Calculations on the Si–Br bond-breaking reaction of Si(SiH₃)₃–Br, a cluster model for Si following halogen-based etching, with HF₂⁻(aq) (with 3 extra explicit water molecules and 1 M etchant, via an associative route) with ωB97M-V/C-PCM//B3LYP-D4 (remark: this method missed its lab check; the change with temperature is unreliable; rough, as its top isn't a saddle) yield a log10 of the per-bond transition state theory rate in s⁻¹ at 80 °C in 1 M etchant of 5.1.

Calculations on the gas-phase reaction Ni(dmamp)2 + H2 → NiH(dmamp) + Hdmamp (dmamp: 1-dimethylamino-2-methyl-2-propoxo) with PBE0-D3(BJ) (remark: not checked against measurements; a ground state's spin is unsure) yield a molar enthalpy of reaction, Δ_rH_m, at 298 K of 139.6 kJ/mol and a reaction entropy change at 298 K, 1 bar of 128 J/(mol K).

With ωB97M-V//r2SCAN+rVV10, we obtain for the reaction O-H* + Zr(NMe2)4 → O-Zr(NMe2)3* + HNMe2 (Zr(NMe2)4 = tetrakis(dimethylamido)zirconium) at a full inhibitor layer of bis(dimethylamino)dimethylsilane (bound by SiMe2(NMe2)2 + H* → SiC4H12N* + C2H7N; 2.3 per nm²), less one molecule per cell, on hydroxylated (1̄11) surface of monoclinic ZrO₂, with 4.5 bridging OH groups per nm² (cell footprint 1.33 nm²) (remark: not checked against measurements) an apparent activation energy relative to the separated reactants of -1.86 eV, an activation barrier from the adsorbed state of 0.51 eV, a transition-state energy difference between the inhibited and uninhibited surfaces (inhibited − uninhibited, each at its best site) of 0.85 eV, a reaction energy with the products still adsorbed, referenced to the separated reactants of -2.59 eV and an E(separated products) − E(separated reactants) of -2.84 eV.

With DFT (r2SCAN), we obtain for an O atom (bonded to 2 In and 2 Ga; 2.62 Å from the defect) at interstitial H (charge -1; as a hydroxyl; nearest metals Ga at 2.4 Å, In at 2.6 Å, In at 2.6 Å, Zn at 3.0 Å and Ga at 3.2 Å) in amorphous InGaZnO₄ generated with a cooling rate of 270 K/ps (remark: such values missed their lab check; a learned potential made the glass; it may ionize in a larger cell; metals trap two of the electrons, and in HSE06 such forms are almost never as stable as charge +1; includes a lasting rearrangement of the glass) a ¹⁷O QCC (C_Q) of -2.76 MHz and a quadrupolar asymmetry parameter η_Q of 0.39.

Calculations on the reaction Al(N(CH3)2)Cl2* → AlCl2* + N(CH3)2* on Al/Co-terminated CoAl(110) with harmonic transition-state theory on RPBE//rev-vdW-DF2 yield a log10 of the rate constant of the forward reaction in s⁻¹ at 200 °C of 6.2, a log10 of the rate constant of the forward reaction in s⁻¹ at 300 °C of 7.3, a log10 of the rate constant of the forward reaction in s⁻¹ at 400 °C of 8.1, a lg(k_rev/s⁻¹) at 300 °C, site-normalised, unit coverages of 9.0 and a log10 of the reaction probability per gas-surface collision at 300 °C of -3.2.

With RPBE//rev-vdW-DF2, we obtain for SiICH₂CHCH₂(a) → CH₂CHCH₂(a) + SiI(a), NiSi(111), Ni/Si termination (remark: the surface itself rearranges) an activation barrier relative to the adsorbed reactant of 0.90 eV.

Calculations on the tetragonal polymorph of ZrO₂ (P42/nmc) with 6.25% of its cation sites taken by Ga and 6.25% by Nb (zero stress, one Zr₂₈Ga₂Nb₂O₆₄ special quasirandom structure (SQS)) with DFT-PBEsol (remark: the same calculation in r2SCAN+rVV10 missed its lab check; the cell is held, and may deform if free) yield an average clamped static dielectric constant of 63.8, an ε_min^S (static, smallest principal value) of 19.2, an intermediate principal value of the clamped static dielectric tensor of 77.6 and a largest principal static relative permittivity ε^S of 94.7.

Calculations on a 6-atom Rh cluster on bare monoclinic HfO2(-111) (lowest form found, unreacted with the surface) with rev-vdW-DF2 (remark: the same calculation in r2SCAN+rVV10 missed its lab check; rests on an intact structure that is metastable against reacting with the surface) yield an energy released per atom when isolated adatoms aggregate into the cluster (positive if exothermic) of 1.35 eV and a single-atom removal energy, referenced to an isolated adatom on the surface of 1.51 eV.